First-principles data

Crystal & System & Method & Remark & Energy relative to the separated atoms at R = 0.45 Å [eV] & Energy relative to the separated atoms at R = 0.5 Å [eV] & Energy relative to the separated atoms at R = 0.6 Å [eV] & Energy relative to the separated atoms at R = 0.7 Å [eV] & Energy relative to the separated atoms at R = 0.8 Å [eV] & Energy relative to the separated atoms at R = 0.9 Å [eV] \\
\hline
an isolated pair of neutral Mg and Fe atoms & lowest electronic state found, relative to the separate atoms & scalar-relativistic r2SCAN & not checked against measurements & 855.5 & 626.3 & 361.1 & 224.4 & 143.0 & 90.05 \\